BaFe2O4 (Ama2) / r²SCAN+U / theoretical electronic band gap 3.55 eV
Fe1 Mn1 P1 (P4/nmm) / r²SCAN / theoretical electronic band gap 0.00 eV